{"formula": "Sr4SnSe5", "sg": "I4", "case": "(100) surface plane, SnSe-terminated, with SrSe beneath and, on the other side, SrSe-terminated, with SrSe, SrSe and SrSe beneath", "xc": "r2SCAN+rVV10", "mean surface energy γ [J m⁻²]": 0.58, "energy of the lowest unoccupied surface state below the CBM [eV]": 0.17, "average isotropic surface stress (positive = tensile) [N/m]": 0.4}
{"formula": "pyrite-type magnesium ditelluride", "case": "(110) surface plane, terminated by MgTe2 (out of Mg2Te2), with Te beneath and, on the other side, Te-terminated, with Mg (out of Mg2Te2) and Te beneath", "xc": "r2SCAN+rVV10", "mean surface energy γ [J m⁻²]": 0.58, "height of occupied surface states above the valence-band maximum (VBM) [eV]": 0.14, "average isotropic surface stress (positive = tensile) [N/m]": 0.5}
{"formula": "Ca5V3O12(O2)", "sg": "P63/m", "case": "(0001) surface plane, terminated by a half-occupied layer of Ca, with 3 O and Ca3V3O6 beneath and, on the other side, O-terminated, with a half-occupied layer of Ca and 3 O beneath", "xc": "r2SCAN", "mean surface energy γ [J m⁻²]": 0.75, "average isotropic surface stress (positive = tensile) [N/m]": 1.2}
{"formula": "VFeB", "sg": "P-62m", "case": "(10-10) surface, ending in Fe over B and, on the other side, ending in VFeB over Fe", "xc": "r2SCAN", "mean surface energy γ [J m⁻²]": 3.52, "average isotropic surface stress (positive = tensile) [N/m]": 2.5}